DFT results

## Heusler YAu2In (space group Fm-3m)
HSE results
near-Fermi-level density of states (DOS, window half-width ≈ 0.2 eV): 0.347 states/eV per atom
Fermi velocity averaged over the Fermi surface: 9.831 10⁵ m/s

## ordered Cs1.5Rb0.5AgP (space group Pm), V_P^0 defect (9-fold site), 32-atom cell, from the pure elements
SCAN+rVV10 results
remark: doubtful: it includes the strain energy of another functional's geometry
defect formation enthalpy ΔHf: 3.07 eV